Computed values

| formula | symmetry | theory | 400–700 nm absorption cross section per volume of a sphere in water in the small-particle limit [μm²/μm³] | 700–1350 nm absorption cross section per volume of a sphere in water in the small-particle limit [μm²/μm³] |
|---|---|---|---|---|
| Dy3SnC | Pm-3m | r2SCAN | 14 | 4.0 |
| LuRuB2 | Pnma | r2SCAN | 13 | 4.3 |
| Pd8SbAs2 | C2/m | r2SCAN | 19 | 5.0 |
| Ho-Ni-Sn compound Ho6Ni2Sn | Immm | r2SCAN | 18 | 5.7 |
| Fe-Pt-Al compound Fe4Pt5Al | P4/mmm | r2SCAN | 13 | 5.4 |
| lanthanum gold germanide La3Au4Ge4 | Immm | r2SCAN | 15 | 6.0 |
| Mg-Pt-Cu compound Mg5Pt4Cu | P4/mmm | r2SCAN | 19 | 3.8 |
| Ir-Zn-Ga compound Ir5ZnGa4 | P4/mmm | r2SCAN | 15 | 6.5 |
| Ti8AgZn3 | P4/mmm | r2SCAN | 15 | 3.8 |
| ZrNiSb | P-6m2 | r2SCAN | 13 | 5.7 |
| ytterbium gallium carbide Yb3GaC | Pm-3m | r2SCAN | 16 | 12 |
| samarium cobalt boride SmCo4B | P6/mmm | r2SCAN | 15 | 4.3 |
| breithauptite (nickel antimonide) | - | r2SCAN | 18 | 5.0 |
| Rh4Pt4Sn | I4/mmm | r2SCAN | 12 | 2.9 |
| lanthanum platinum silicide La2PtSi | Amm2 | r2SCAN | 19 | 5.2 |
| Tb2PtAl6Si4 | R-3m | r2SCAN | 13 | 5.5 |
| Sr2PtP3 | Fmmm | r2SCAN | 13 | 6.5 |
| Pd-Pt-Zn compound PdPt4Zn2 | R-3m | r2SCAN | 19 | 3.2 |
| Ba2AgIn3Ga4 | P-4m2 | r2SCAN | 14 | 6.0 |
| samarium iridium boride SmIr4B4 | P4_2/n | r2SCAN | 11 | 4.9 |
| Y2RuAl | P4/mmm | r2SCAN | 14 | 6.1 |
| InHfS2 | R3m | r2SCAN | 18 | 8.7 |
| Ta-Ni-Ir-Ga compound TaNiIrGa | I-4m2 | r2SCAN | 9.5 | 2.0 |
| Pd-Pt-Zn compound Pd2PtZn8 | C2/m | r2SCAN | 24 | 3.7 |